First-principles data

crystal	space group	case	functional	result	experimental value
Cu2ZrSe3	C2/m	-	Boltzmann equation in r2SCAN+rVV10	off-diagonal share of the lattice thermal conductivity at 300 K from r2SCAN Boltzmann transport 9.02 %; lattice thermal conductivity anisotropy ratio κ_max/κ_min at 300 K (BTE, r2SCAN) 1.98; κ_lat along the lowest-conductivity axis (T = 300 K, BTE, r²SCAN) 1.12 W/m-K; average phonon broadening relative to mode frequency at 300 K from the BTE with the r2SCAN functional 4.29 %; average κL at 300 K (BTE, r2SCAN) 1.72 W/m-K	-
Hf3O8Si	P-43m, No. 215	(110) surface plane	DFT (r2SCAN)	surface formation energy 1.81 J m-2	-
rhombohedral Bi2Te3	-	temperature: 300	r2SCAN+D4	c-axis lattice thermal conductivity at 300 K from the Boltzmann transport equation with r2SCAN 0.72 W/m-K	thermal conductivity = 0.007 W/(cm K) (along c, 298 K)
Ba2InTe5Y	Cmc21, No. 36	-	DFT (r2SCAN)	κL along the highest-κ direction at 300 K (r2SCAN, BTE) 1.86 W/m-K	-